First-principles data

Within HSE06 on r²SCAN geometries, β-Ga2O3 (C2/m) with 8.33% W occupancy of the Ga sublattice (N_W = 3.2×10²¹ cm⁻³) (periodically repeated neutral dopants, site with 6 O neighbors and point symmetry m, r2SCAN lattice constants of the pristine host, no SOC) (remark: not checked against measurements) is found to have a calculated mean energy of the lowest majority-spin impurity band in the gap (above the valence band edge) of 3.35 eV, a calculated bottom of the lowest majority-spin impurity band in the gap (above the valence band edge) of 3.17 eV, a calculated top of the lowest majority-spin impurity band in the gap (above the valence band edge) of 3.46 eV, an occupancy f of the lowest majority-spin impurity band (IB) in the gap of 100 %, a share on W of the lowest majority-spin impurity band in the gap of 81 % and a share on W's neighbors of the lowest majority-spin impurity band in the gap of 10 %.

heavily indium-doped 3C-SiC (F-43m, doping concentration 1.8×10²¹ cm⁻³, 3.7% C-site substitution) (neutral dopants in a periodic supercell, undoped r2SCAN lattice parameters, without SOC) was studied in HSE06 on r²SCAN geometries (remark: not checked against measurements), where its calculated mean energy of the lowest majority-spin impurity band in the gap (above the valence band edge) equals 1.15 eV, its calculated bottom of the lowest majority-spin impurity band in the gap (above the valence band edge) equals 0.91 eV, its calculated top of the lowest majority-spin impurity band in the gap (above the valence band edge) equals 2.50 eV, its occupancy f of the lowest majority-spin impurity band (IB) in the gap equals 89 %, its share on In of the lowest majority-spin impurity band in the gap equals 36 % and its share on In's neighbors of the lowest majority-spin impurity band in the gap equals 31 %.

Within HSE06 on r²SCAN geometries, β-Ga2O3 (C2/m) with 4.17% W occupancy of the Ga sublattice (N_W = 1.6×10²¹ cm⁻³) (periodically repeated neutral dopants, site with 6 O neighbors and point symmetry m, r2SCAN lattice constants of the pristine host, no SOC) (remark: not checked against measurements) is found to have a calculated mean energy of the lowest majority-spin impurity band in the gap (above the valence band edge) of 3.45 eV, a calculated bottom of the lowest majority-spin impurity band in the gap (above the valence band edge) of 3.39 eV, a calculated top of the lowest majority-spin impurity band in the gap (above the valence band edge) of 3.49 eV, an occupancy f of the lowest majority-spin impurity band (IB) in the gap of 100 %, a share on W of the lowest majority-spin impurity band in the gap of 80 % and a share on W's neighbors of the lowest majority-spin impurity band in the gap of 9 %.

carbon-doped InP (F-43m) with a dopant concentration of 7.3×10²⁰ atoms/cm³ (3.7% of the indium replaced) (periodic array of neutral dopants, at the undoped r2SCAN+rVV10 lattice, site symmetry 3m, no spin-orbit coupling) was studied in TASK on r²SCAN geometries (remark: not checked against measurements; another form is close in energy, and other methods may prefer it), where its calculated mean energy of the lowest majority-spin impurity band in the gap (above the valence band edge) equals 0.38 eV, its calculated bottom of the lowest majority-spin impurity band in the gap (above the valence band edge) equals 0.24 eV, its calculated top of the lowest majority-spin impurity band in the gap (above the valence band edge) equals 0.47 eV, its occupancy f of the lowest majority-spin impurity band (IB) in the gap equals 100 %, its share on C of the lowest majority-spin impurity band in the gap equals 27 % and its share on C's neighbors of the lowest majority-spin impurity band in the gap equals 23 %.

the 4H polytype of SiC (P6₃mc) with gallium substituted for 2.78% of its carbon atoms (1.3×10²¹ dopants per cm³) (r2SCAN cell dimensions of the dopant-free crystal, periodic neutral dopants, h site 4-fold coordinated by Si, local point group 3m, spin-orbit effects excluded) was studied in HSE06 on r²SCAN geometries (remark: not checked against measurements; another form is close in energy, and other methods may prefer it; the valence band edge is ill-defined), where its calculated mean energy of the lowest majority-spin impurity band in the gap (above the valence band edge) equals 0.23 eV, its calculated bottom of the lowest majority-spin impurity band in the gap (above the valence band edge) equals 0.08 eV, its calculated top of the lowest majority-spin impurity band in the gap (above the valence band edge) equals 0.56 eV, its occupancy f of the lowest majority-spin impurity band (IB) in the gap equals 100 %, its share on Ga of the lowest majority-spin impurity band in the gap equals 32 % and its share on Ga's neighbors of the lowest majority-spin impurity band in the gap equals 27 %.

Within HSE06 on r²SCAN geometries, the 4H polytype of SiC (P6₃mc) with bismuth substituted for 2.78% of its carbon atoms (1.3×10²¹ dopants per cm³) (r2SCAN cell dimensions of the dopant-free crystal, periodic neutral dopants, h site 4-fold coordinated by Si, local point group 3m, spin-orbit effects excluded) (remark: not checked against measurements; another form is close in energy, and other methods may prefer it; dopant states pin the Fermi level, so the carrier count is an estimate; the valence band edge is ill-defined) is found to have a calculated mean energy of the lowest majority-spin impurity band in the gap (above the valence band edge) of 0.31 eV, a calculated bottom of the lowest majority-spin impurity band in the gap (above the valence band edge) of 0.09 eV, a calculated top of the lowest majority-spin impurity band in the gap (above the valence band edge) of 0.98 eV, an occupancy f of the lowest majority-spin impurity band (IB) in the gap of 100 %, a share on Bi of the lowest majority-spin impurity band in the gap of 28 % and a share on Bi's neighbors of the lowest majority-spin impurity band in the gap of 15 %.

Within r2SCAN, β-Ga2O3 (C2/m) with 4.17% Mo occupancy of the Ga sublattice (N_Mo = 1.6×10²¹ cm⁻³) (uncharged dopants in a regular array, each next to 6 oxygen atoms, r2SCAN lattice as before doping, SOC ignored) (remark: not checked against measurements) is found to have a calculated mean energy of the lowest majority-spin impurity band in the gap (above the valence band edge) of 2.33 eV, a calculated bottom of the lowest majority-spin impurity band in the gap (above the valence band edge) of 2.29 eV, a calculated top of the lowest majority-spin impurity band in the gap (above the valence band edge) of 2.36 eV, an occupancy f of the lowest majority-spin impurity band (IB) in the gap of 100 %, a share on Mo of the lowest majority-spin impurity band in the gap of 82 % and a share on Mo's neighbors of the lowest majority-spin impurity band in the gap of 9 %.

β-Ga2O3 (C2/m) containing Mo_Ga defects at 6.3×10²⁰ cm⁻³ (1.67% of all Ga sites) (uncharged dopants in a regular array, each next to 6 oxygen atoms, r2SCAN lattice as before doping, SOC ignored) was studied in TASK on r²SCAN geometries (remark: not checked against measurements), where its calculated mean energy of the lowest majority-spin impurity band in the gap (above the valence band edge) equals 2.46 eV, its calculated bottom of the lowest majority-spin impurity band in the gap (above the valence band edge) equals 2.46 eV, its calculated top of the lowest majority-spin impurity band in the gap (above the valence band edge) equals 2.46 eV, its occupancy f of the lowest majority-spin impurity band (IB) in the gap equals 100 %, its share on Mo of the lowest majority-spin impurity band in the gap equals 82 % and its share on Mo's neighbors of the lowest majority-spin impurity band in the gap equals 10 %.

heavily silicon-doped GaN (P63mc, 2.78% of the nitrogen replaced, 1.2×10²¹ dopant atoms/cm³) (neutral dopants in a periodic supercell, undoped r2SCAN lattice parameters, without SOC) was studied in r2SCAN (remark: not checked against measurements; the valence band edge is ill-defined), where its calculated mean energy of the lowest majority-spin impurity band in the gap (above the valence band edge) equals 0.39 eV, its calculated bottom of the lowest majority-spin impurity band in the gap (above the valence band edge) equals 0.15 eV, its calculated top of the lowest majority-spin impurity band in the gap (above the valence band edge) equals 0.61 eV, its occupancy f of the lowest majority-spin impurity band (IB) in the gap equals 100 %, its share on Si of the lowest majority-spin impurity band in the gap equals 22 % and its share on Si's neighbors of the lowest majority-spin impurity band in the gap equals 28 %.

Within LAK on r²SCAN geometries, F-43m 3C-SiC with 1.56% Al occupancy of the C site (7.6×10²⁰ cm⁻³) (neutral dopants in a periodic supercell, undoped r2SCAN lattice parameters, without SOC) (remark: not checked against measurements) is found to have a calculated mean energy of the lowest majority-spin impurity band in the gap (above the valence band edge) of 0.90 eV, a calculated bottom of the lowest majority-spin impurity band in the gap (above the valence band edge) of 0.74 eV, a calculated top of the lowest majority-spin impurity band in the gap (above the valence band edge) of 1.33 eV, an occupancy f of the lowest majority-spin impurity band (IB) in the gap of 100 %, a share on Al of the lowest majority-spin impurity band in the gap of 21 % and a share on Al's neighbors of the lowest majority-spin impurity band in the gap of 32 %.

the 4H polytype of SiC (P6₃mc) with indium substituted for 2.78% of its carbon atoms (1.3×10²¹ dopants per cm³) (r2SCAN cell dimensions of the dopant-free crystal, periodic neutral dopants, h site 4-fold coordinated by Si, local point group 3m, spin-orbit effects excluded) was studied in HSE06 on r²SCAN geometries (remark: not checked against measurements; another form is close in energy, and other methods may prefer it), where its calculated mean energy of the lowest majority-spin impurity band in the gap (above the valence band edge) equals 0.96 eV, its calculated bottom of the lowest majority-spin impurity band in the gap (above the valence band edge) equals 0.87 eV, its calculated top of the lowest majority-spin impurity band in the gap (above the valence band edge) equals 1.23 eV, its occupancy f of the lowest majority-spin impurity band (IB) in the gap equals 100 %, its share on In of the lowest majority-spin impurity band in the gap equals 34 % and its share on In's neighbors of the lowest majority-spin impurity band in the gap equals 28 %.

Within TASK on r²SCAN geometries, bulk SnO2 (P42/mnm) in which Mo substitutes for 4.17 mol% of the Sn (dopant density 1.1×10²¹ cm⁻³) (neutral dopants in a periodic supercell, undoped r2SCAN lattice parameters, without SOC) (remark: not checked against measurements) is found to have a calculated mean energy of the lowest majority-spin impurity band in the gap (above the valence band edge) of 1.62 eV, a calculated bottom of the lowest majority-spin impurity band in the gap (above the valence band edge) of 1.62 eV, a calculated top of the lowest majority-spin impurity band in the gap (above the valence band edge) of 1.63 eV, an occupancy f of the lowest majority-spin impurity band (IB) in the gap of 100 %, a share on Mo of the lowest majority-spin impurity band in the gap of 77 % and a share on Mo's neighbors of the lowest majority-spin impurity band in the gap of 8 %.